Simulation summary

compound; case; functional; remark; result
cubic GaAs; interstitial ruthenium atom, net spin 0 μB at charge +2 and 1 μB at charge +1; HISS; such barriers missed their lab check, and real ones can be far lower; "Marcus electron-capture barrier, q = +2 1.92 eV; classical activation energy for hole capture at charge +1, from the CC diagram 0.00 eV; Eb (Marcus), hole capture, q = +1 0.00 eV"
cubic In2O3; interstitial nitrogen atom, net spin 1 μB at charge +4 and 0 μB at charge +3, in a metastable form at charge +3; HSE06; "the same atoms are lower as another defect; the host also self-traps holes; from an extrapolated curve; such barriers missed their lab check, and real ones can be far lower"; Eb (Marcus), hole capture, q = +3 0.24 eV